CaY2Te4 (P2/m) | r2SCAN | bulk modulus: 35 GPa
tetragonal ZnBeTe2 (P-4m2) | r2SCAN | bulk modulus: 54 GPa